Calculated properties

mBEEF predicts that potassium azide [R-3m] has an average electron effective mass of 0.98 m_0.